InGa3Al4N8 [Pm], neutral Ga-on-Al antisite (site 1 of 4), 32-atom cell, from the pure elements by LDA (remark: doubtful: it includes the strain energy of another functional's geometry) → E_f 1.84 eV
MnP-type IrSi(001) slab, 6.3 Å film by PBEsol → specific surface energy 2.42 J/m²